DFT results

NbMoCr2C2 (P4mm), (110) surface, 8.6 Å film
functional: r2SCAN meta-GGA
mean distance to the nearest neighbour: 2.010 Å
distance between the film's outermost nuclei: 6.893 Å
shortest distance between two atoms: 1.934 Å

Mo2WTaC4 (11-20) (P3m1), 4.4 Å thick layer
functional: DFT-LDA
density of states within about 0.2 eV of the Fermi level: 0.678 states/eV per atom

AuPtCa4, (001)-oriented film, roughly 11 angstroms thick, using the ordered phase's crystallographic axes, outermost calcium atoms replaced by cadmium
functional: HSE06 hybrid DFT
work function: 3.0 eV

PbZnAsSb (I212121)
functional: r2SCAN meta-GGA
density of states within about 0.4 eV of the Fermi level: 0.138 states/eV per atom

BiSrAs (001) (Cmcm), 10.8 Å thick layer
functional: SG4
remark: doubtful: it includes the strain energy of another functional's geometry
surface energy: 0.5 J/m²

In4AuBa2Ge3 (C222), Ge-site Bi (4-fold site), 1 of 9 replaced
functional: HSE06 hybrid DFT
density of states within about 0.4 eV of the Fermi level: 0.325 states/eV per atom

ZrRh3Zn2 (P-3m1), V substituting for Zr, 1 in 6
functional: HSE12s
density of states within about 0.4 eV of the Fermi level: 0.296 states/eV per atom

HfY2CaP4 (P2/m), Hf-site Sc, 1 of 4 replaced
functional: TM
density of states within about 0.4 eV of the Fermi level: 0.211 states/eV per atom